Sr3Cu2Ge3 in Cmcm, (110)-oriented surface, 7.9 Å thick layer by r2SCAN+rVV10 (remark: doubtful: it includes the strain energy of another functional's geometry) -> surface formation energy 1.04 J/m²
V2Mo5 in C2/m, (100)-oriented surface, 9.6 Å thick layer by DFT (PBEsol) -> surface formation energy 3.53 J/m²
La2AsTe in R-3m, (11-20)-oriented surface, 11.0 Å thick layer by r2SCAN+SOC (remark: doubtful: it includes the strain energy of another functional's geometry) -> surface formation energy 0.99 J/m²
beta-Co2As2O7 in C2/m, (110)-oriented surface, 5.0 Å thick layer by r2SCAN meta-GGA -> surface formation energy 0.59 J/m²
BaAg2Bi2 in P4/nmm, (100)-oriented surface, 9.9 Å thick layer by HSE06 hybrid DFT (remark: doubtful: it includes the strain energy of another functional's geometry) -> surface formation energy 0.56 J/m²
LiCdBO3 in P-1, (001)-oriented surface, 11.0 Å thick layer by r2SCAN+D4 -> surface formation energy 0.51 J/m²
Co3Al in Fm-3m, (110) surface, 4.0 Å film by WC (remark: doubtful: it includes the strain energy of another functional's geometry) -> surface formation energy 2.71 J/m²
Cd3S2Se in P6_3mc, (10-10)-oriented surface, 7.3 Å thick layer by HSE06 hybrid DFT -> surface formation energy 0.32 J/m²
Ti3FeIr2 in P4/mmm, (101) surface, 14.0 Å film by DFT (PBEsol) -> surface formation energy 2.82 J/m²
L12 TaRh3 in Pm-3m, (111)-oriented surface, 17.8 Å thick layer by optB88-vdW (remark: doubtful: it includes the strain energy of another functional's geometry) -> surface formation energy 2.66 J/m²
Sc2Se in Pnma, (100)-oriented surface, 10.8 Å thick layer by HSE06 hybrid DFT (remark: doubtful: it includes the strain energy of another functional's geometry) -> surface formation energy 0.85 J/m²
TiO2 in Pnma, (001)-oriented surface, 18.1 Å thick layer by r2SCAN meta-GGA -> surface formation energy 0.86 J/m²; vs experiment: TiO2 (rutile, P42/mnm): mean surface energy 2.2 J/m² (surface enthalpy)
Ti3WRu2 in P4/mmm, (110)-oriented surface, 8.7 Å thick layer by PET-OMAD-S (machine-learned potential) -> surface formation energy 2.60 J/m²
Ba2Cu2Cd2S5 in C2/m, (100)-oriented surface, 19.9 Å thick layer by r2SCAN meta-GGA -> surface formation energy 0.53 J/m²
Ge3SSeTe in Cm, (010)-oriented surface, 4.0 Å thick layer by r2SCAN meta-GGA (remark: doubtful: it includes the strain energy of another functional's geometry) -> surface formation energy 0.13 J/m²
PdAu2Sn4 in C2/m, (010)-oriented surface, 8.3 Å thick layer by r2SCAN+SOC (remark: doubtful: it includes the strain energy of another functional's geometry) -> surface formation energy 0.85 J/m²
InGa2P3 in C2/m, (100) surface, 6.0 Å film by MS-B86bl (remark: doubtful: it includes the strain energy of another functional's geometry) -> surface formation energy 0.64 J/m²
LuBiO3 in Pnma, (100)-oriented surface, 9.1 Å thick layer by r2SCAN+D3(BJ) -> surface formation energy 1.19 J/m²
CsHgBrI2 in P2_1/m, (010)-oriented surface, 13.4 Å thick layer by r2SCAN meta-GGA -> surface formation energy 0.07 J/m²
RuCuZn2 in Fm-3m, (110)-oriented surface, 8.3 Å thick layer by DFT (PBEsol) -> surface formation energy 1.68 J/m²
HfNb2Ge in Cmcm, (001) surface, 8.1 Å film by PET-OMat-S (machine-learned potential) -> surface formation energy 2.11 J/m²
Pt2GeSi2 in P2_1/m, (010)-oriented surface, 3.6 Å thick layer by HSE06 hybrid DFT (remark: doubtful: it includes the strain energy of another functional's geometry) -> surface formation energy 1.05 J/m²
Sc2Pd2Sn in P4/mbm, (100)-oriented surface, 11.2 Å thick layer by DFT (PBEsol) -> surface formation energy 1.53 J/m²
CdHg2Se3 in Cc, (010)-oriented surface, 19.5 Å thick layer by DFT (PBEsol) -> surface formation energy 0.27 J/m²
KLiCu2Cl4 in I222, (001) surface, 12.0 Å film by HSE06 hybrid DFT -> surface formation energy 0.07 J/m²
Fe3Ga2 in R-3m, (10-11)-oriented surface, 8.3 Å thick layer by r2SCAN meta-GGA -> surface formation energy 1.62 J/m²
PbCdOCl2 in P2_1/c, (010)-oriented surface, 12.1 Å thick layer by DFT-LDA (remark: doubtful: it includes the strain energy of another functional's geometry) -> surface formation energy 0.27 J/m²
Ba2Cu2O3 in C2/m, (100)-oriented surface, 12.9 Å thick layer by r2SCAN meta-GGA -> surface formation energy 0.55 J/m²
ordered In0.25Al0.75P0.75As0.25 in Cm, (010)-oriented surface, 9.9 Å thick layer by PET-MAD-S 1.6 (machine-learned potential) -> surface formation energy 0.87 J/m²
BaIn2Te4 in P4/nbm, (101) surface, 13.6 Å film by r2SCAN+D3(BJ)-ATM -> surface formation energy 0.51 J/m²
NaAlSi in P4/nmm, (100) surface, 12.3 Å film by r2SCAN+D3(BJ) (remark: doubtful: it includes the strain energy of another functional's geometry) -> surface formation energy 0.82 J/m²
MgAu2Ga in P6_3/mmc, (10-10)-oriented surface, 7.6 Å thick layer by vdW-DF-cx (remark: doubtful: it includes the strain energy of another functional's geometry) -> surface formation energy 1.52 J/m²